DFT results

Compound	System	Theory	Remark	Result
Zr_W in a-W2C	site average	r2SCAN	a learned potential made the glass	Bader charge of Zr 1.54 e; Bader volume of Zr 12.3 Å³; magnetic moment of Zr 0 μB; distance from Zr to its nearest atom 2.30 Å
pristine (-111) facet of m-ZrO2	surface Zr atom (bonded to 6 O, and to C of the adsorbate; 0.9 Å below the adsorbate-free surface's top heavy atom) beside intact adsorbed GaEt3, 0.75 nm⁻² coverage	r²SCAN on r²SCAN+rVV10 geometries	-	Bader charge of Zr (ground state) 2.64 e; Bader charge of Zr (with the core hole, counting its charge) 2.64 e